Computed values

Ta(CH3)3Cl2 adsorbed on Al-terminated Al3Ta(110) with 17.2 × 10¹⁴ atoms/cm² of predeposited Al, 1.4 nm² cell by r2SCAN+rVV10//rev-vdW-DF2 (remark: the same calculation in rev-vdW-DF2 missed its lab check on clean surfaces; it binds differently on the clean surface) -> change in adsorption energy from the clean surface (positive if weaker) 0.09 eV
Cu(Me-amd) adsorbed on Al-terminated θ-CuAl2(001) precovered with 2.2 Me-amd per nm², 1.83 nm² cell, Me-amd: N,N'-dimethylacetamidinate by rev-vdW-DF2 (remark: this method missed its lab check on clean surfaces; the surface itself rearranges; it may split as it lands; an adsorbed state may be short-lived; the layer has a lower arrangement that the search missed; the clean surface's cell may differ in width) -> change in adsorption energy from the clean surface (positive if weaker) 0.21 eV
SiH3SiH2 adsorbate on Si-terminated Mo3Si(110) bearing 17.7 F atoms nm⁻², 1.35 nm² cell by optB88-vdW//rev-vdW-DF2 (remark: the same calculation in rev-vdW-DF2 missed its lab check on clean surfaces; the surface itself rearranges; the layer rearranges into a higher form than its reference, and a lower one may exist; an adsorbed state may be short-lived; an adsorbate has partly split) -> change in adsorption energy from the clean surface (positive if weaker) 2.71 eV
WO2Cl2 on Si-terminated tetragonal WSi2(112) in the presence of preadsorbed chlorine (8.0 × 10¹⁴ atoms/cm²), 1.24 nm² cell by RPBE//rev-vdW-DF2 (remark: the same calculation in rev-vdW-DF2 missed its lab check on clean surfaces; the surface itself rearranges; the layer rearranges into a higher form than its reference, and a lower one may exist; an adsorbed state may be short-lived; it may split as it lands; the layer has a lower arrangement that the search missed; may include a further rebuilding of the surface) -> change in adsorption energy from the clean surface (positive if weaker) 3.64 eV
CH2OH adsorbed on Ru(10-15) precovered with 1.8 (EtCp) per nm², 1.69 nm² cell by optB88-vdW//rev-vdW-DF2 (remark: the same calculation in rev-vdW-DF2 missed its lab check on clean surfaces; the clean surface's cell may differ in width) -> change in adsorption energy from the clean surface (positive if weaker) 0.34 eV
H2 adsorbed on F-precovered Ir(211) with 14.6 F atoms per nm², 1.09 nm² cell by r2SCAN+rVV10//rev-vdW-DF2 (remark: the same calculation in rev-vdW-DF2 missed its lab check on clean surfaces; an adsorbed state may be short-lived; it may split as it lands; the layer has a lower arrangement that the search missed) -> change in adsorption energy from the clean surface (positive if weaker) 0.01 eV
CH3 adsorbed on Al/Ni-terminated NiAl(110) precovered with 1.2 iPr-amd per nm², 1.64 nm² cell, iPr-amd: N,N'-diisopropylacetamidinate by rev-vdW-DF2 (remark: this method missed its lab check on clean surfaces; the clean surface's cell may differ in width) -> change in adsorption energy from the clean surface (positive if weaker) 0.09 eV
further O atom added to Mo(321) with an existing O coverage of 10.8 atoms nm⁻², 1.67 nm² cell by optB88-vdW//rev-vdW-DF2 (remark: the same calculation in rev-vdW-DF2 missed its lab check on clean surfaces; the clean surface's cell may differ in width) -> change in adsorption energy from the clean surface (positive if weaker) 0.60 eV